First-principles data

VMoSSe3 [P3m1] by r2SCAN+rVV10 (remark: doubtful: it includes the strain energy of another functional's geometry) → E_f -0.86 eV per atom
AgTaO3 [#167] by r2SCAN meta-GGA → E_f -2.23 eV per atom
HfTiSi2O8 [I-4m2] by DFT (PBE) → E_f -2.89 eV per atom
Ga3As2Sb [C222] by optB88-vdW (remark: doubtful: it includes the strain energy of another functional's geometry) → E_f -0.25 eV per atom
La2NiSnO6 [#14], in the ferromagnetic phase by vdW-DF-C09 (remark: doubtful: it includes the strain energy of another functional's geometry) → E_f -2.57 eV per atom
WMoN2 [#187], ordered, space group P-6m2, 62% unlike pairs by DFT (PBEsol) (remark: doubtful: it includes the strain energy of another functional's geometry) → E_f -0.44 eV per atom
Sn2SeTe [R-3m] by DFT-LDA (remark: doubtful: it includes the strain energy of another functional's geometry) → E_f -0.35 eV per atom
TiNiGa [#189] by MS2 (remark: doubtful: it includes the strain energy of another functional's geometry) → E_f -0.58 eV per atom
Zr2N [#136] by DFT (PBE) → E_f -1.27 eV per atom
Zr4Co7Ge6 [#229] by LAK (remark: doubtful: it includes the strain energy of another functional's geometry) → E_f -0.35 eV per atom
CoTe2 [#205] by SevenNet-0 (machine-learned potential) → E_f -0.21 eV per atom; vs experiment: CoTe2 (Pnnm): formation enthalpy = -19.5 kcal/mol (measured at 603-723 K, corrected to 298 K with estimated heat capacity change, emf cell)
AuInClBr [Amm2] by optB88-vdW → E_f -0.61 eV per atom
HfPb5C3Ge3 [#156] by PET-OMat-S (machine-learned potential) → E_f 0.94 eV per atom
WNbAl6 [P4/mmm] by DFT (PBEsol) → E_f -0.27 eV per atom
Hf2ZrVTe8 [#164] by PBE+D3(BJ) → E_f -0.69 eV per atom
GaAl [#166] by PBE+D3(BJ) → E_f 0.03 eV per atom